## Sr2MgBiP (Cmc21, #36)
r2SCAN results
average bond length from P to its 2 closest atoms: 2.622 angstrom

## TiSbP3 (Pm, #6)
PBEsol results
average bond length from P to its 2 closest atoms: 2.346 angstrom
average bond length from Sb to its 2 closest atoms: 2.543 angstrom